We ran r²SCAN on PBEsol geometries on randomly placed Ru atoms on Al sites in RuAl (Pm-3m) (6.1 per 100 lattice sites, or 12% of the Al sites, begun with parallel moments) (remark: this functional tends to overestimate metals' moments) and found that its density of states at the Fermi level is 0.67 states/(eV atom).